Simulation summary

formula	system	theory	remark	result
the aqueous cleavage of the Si-N bond of Si(OH)2-NH in the ring Si(OH)2NH(SiH2NH) (a cluster model of silicon nitride) by acid hydrolysis with H3O⁺	3 further explicit waters, etchant at 1 mol/L, an alternative to the lowest path found, associative path	PBE0-D3(BJ)/SMD//B3LYP-D4	this method missed its lab check; the vibrations don't confirm a saddle; ωB97M-V's Si-N barriers are far below those from measured etch rates	Gibbs energy barrier at 25 °C (largest rise from the reactants or any minimum reached first) 14.3 kJ/mol
Si-Ge bond oxidation by H$_2$O$_2$ + NH$_3$ in water (SiGe, cluster model SiH$_2$(GeH$_3$)-GeH$_3$)	3 further explicit waters, etchant at 1 mol/L, its parts already together, an alternative to the lowest path found, one-step oxidation	LC-ωPBE-D3(BJ)/SMD//B3LYP-D4	this method missed its lab check; ωB97M-V's barriers for Ge and SiGe are far above those from measured etch rates	Gibbs energy barrier at 25 °C (largest rise from the reactants or any minimum reached first) 121.4 kJ/mol
aqueous-phase Si–N bond scission via acidic hydrolysis with H$_3$O⁺ at the Si(OH)$_2$-NH site of a Si(OH)$_2$NH(SiH$_2$NH)$_2$ ring cluster representing silicon nitride	3 further explicit waters, etchant at 1 mol/L, an alternative to the lowest path found, associative path	r2SCAN-D4/SMD//B3LYP-D4	this method missed its lab check; ωB97M-V's Si-N barriers are far below those from measured etch rates	Gibbs energy barrier at 25 °C (largest rise from the reactants or any minimum reached first) 36.2 kJ/mol
attack of aqueous NH$_3$ that severs the Zn–O bond of Zn(OH)(H$_2$O)$_2$–OZn(OH)(H$_2$O)$_2$ (a molecular model of indium, gallium, zinc or tin oxides such as IGZO or ITO)	3 further explicit waters, etchant at 1 mol/L, a path on which the metal first binds the new group	ωB97M-V/C-PCM//B3LYP-D4	this method missed its lab check; the metal has fewer neighbors than in many solids, so may react far more easily than its film; the metal may hold too few waters; ωB97M-V's barriers on metals are below measured ones; forms with a further bridge, which can be much lower, were left out	Gibbs energy barrier at 25 °C (largest rise from the reactants or any minimum reached first) 42.2 kJ/mol; log10 of the Eyring rate per bond in s⁻¹ (25 °C, 1 mol/L of etchant) 5.4